DFT results

## a-InGaZnO₄, Zn atom (bonded to 5 O; 3.90 Å from the defect) at interstitial H (charge -1; as H on metal; nearest metals In at 1.8 Å, Zn at 2.0 Å, Ga at 2.9 Å, Ga at 3.0 Å and Ga at 3.2 Å)
DFT-r2SCAN results
remark: not checked against measurements; a learned potential made the glass; usually not the lowest form at this charge; includes a lasting rearrangement of the glass; without the cell's charged background, about 0.2 eV higher per unit of positive charge; with the core hole its sign may differ
initial-state Zn 1s binding-energy shift (relative to its element's mean in the defect-free film): -0.70 eV
initial-state Zn 1s binding-energy shift (relative to the same atom without the defect): -0.09 eV

## amorphous In-Zn oxide (In:Zn = 1:1), Zn atom (bonded to 4 O; 2.25 Å from the defect) at interstitial H (charge -1; as a hydroxyl; nearest metals Zn at 2.3 Å, In at 2.5 Å, In at 2.6 Å, In at 2.8 Å and In at 2.8 Å)
DFT-r2SCAN results
remark: not checked against measurements; a learned potential made the glass; metals trap two of the electrons, and in HSE06 such forms are almost never as stable as charge +1; includes a lasting rearrangement of the glass; without the cell's charged background, about 0.2 eV higher per unit of positive charge; with the core hole its sign may differ
initial-state Zn 1s binding-energy shift (relative to its element's mean in the defect-free film): -0.06 eV
initial-state Zn 1s binding-energy shift (relative to the same atom without the defect): -0.21 eV